At the rev-vdW-DF2 level, the reaction Rh(cod)* → Rh* + cod* on Rh(111) (cod: 1,5-cyclooctadiene) (remark: a much lower path may exist; DFT didn't follow the whole path) shows a Rh-C distance in the transition state (breaking bond) of 2.52 Å, a magnitude of the transition state's imaginary frequency (rigid slab) of 74 cm-1, a net Bader charge on the adsorbate in the transition state of -0.12 e and a zero-point correction to the forward barrier of -0.09 eV.